Computed values

Formula	Space group	Theory	Result
Tl3CeSb2Se6	No. 12	r2SCAN+rVV10	average Bader charge of Tl 0.54 e; average Bader charge of Ce 1.77 e; average Bader charge of Sb 1.04 e; average Bader charge of Se -0.91 e
RhIrPt	I4mm	DFT-r2SCAN	average Bader charge of Rh 0.15 e; average Bader charge of Ir 0.03 e; average Bader charge of Pt -0.18 e
Nb5W4	No. 139	DFT-r2SCAN	average Bader charge of Nb 0.47 e; average Bader charge of W -0.59 e
Fr3(NH3)4F3	I-43d	DFT-r2SCAN	average Bader charge of Fr 0.91 e; average Bader charge of N -1.27 e; average Bader charge of H 0.41 e; average Bader charge of F -0.87 e